Calculated properties

When an In atom (neighbours O at 2.04, 2.09, 2.11, 2.18 and 2.27 Å; nearest metal Ga at 2.84 Å) in amorphous InGaZnO4 (cooled at 3 K/ps) (defect-free, quenched sample 1) is calculated with HSE06 ΔSCF on r2SCAN geometries (remark: not checked against measurements; a learned potential made the glass), the In 3d core-level binding energy shift relative to the In average in the defect-free film is 0.19 eV.